Computed values

Compound	System	Theory	Remark	Site-projected s spin magnetisation (PAW sphere) [electrons]	p component of the local spin magnetization in the PAW sphere [electrons]	d spin density integrated over the atom's PAW sphere [electrons]
amorphous InGaZnO4 (cooled at 3 K/ps)	In atom (neighbours O at 2.06, 2.10, 2.11 and 2.13 Å; nearest metal Zn at 3.21 Å; 4.26 Å from the defect) at an O vacancy (charge +1; the missing O was bonded to 1 Ga and 2 Zn; nearest metals Ga at 1.5 Å, Zn at 2.0 Å, Zn at 2.0 Å, Ga at 2.9 Å and Ga at 3.0 Å)	r2SCAN	a learned potential made the glass; this form is never the stable one in HSE06	0.006	0.002	0.001